According to a relaxation time of 10 fs in r2SCAN with spin-orbit coupling, Ag2BaGeS4 (#121) (temperature: 300, doping: 20) has a peak power factor with electrons at 300 K for 10 fs of 2.0 μW/(cm K²) and a peak power factor with holes at 300 K for 10 fs of 3.2 μW/(cm K²).